crystal & space group & system & observed & functional & theoretical bandgap [eV] \\
\hline
CuCrO2 & Cmcm & - & CuCrO2 (R-3m): band gap 3.2 eV & PBEsol+U & 2.12 \\
Ta2NbWCu2 & Cmmm & same cell size and shape as Ta2NbWRu2 & - & hybrid DFT (HSE06) & 0.00 \\
rhombohedral KCd$_{2}$BO$_{3}$BrCl & R3, rhombohedral & - & - & DFT (LDA) & 2.33 \\
Cs2La2SSe3 & P3m1 & -0.75% biaxial strain in the (0001) plane & - & HSE12 & 3.24 \\